{"compound": "TaNi₃", "space_group": "No. 223", "method": "LAK", "remark": "doubtful: it includes the strain energy of another functional's geometry", "ΔE_f [eV/atom]": -0.13}
{"compound": "ZrTiSe2Te2", "space_group": "P3m1", "method": "LDA", "ΔE_f [eV/atom]": -1.02}
{"compound": "Sr₆Ir₃Zn₂Cd", "space_group": "No. 8", "method": "SCAN+rVV10", "remark": "doubtful: it includes the strain energy of another functional's geometry", "ΔE_f [eV/atom]": -0.28}
{"compound": "CdSnTeO₆", "space_group": "No. 149", "method": "r²SCAN", "ΔE_f [eV/atom]": -1.42}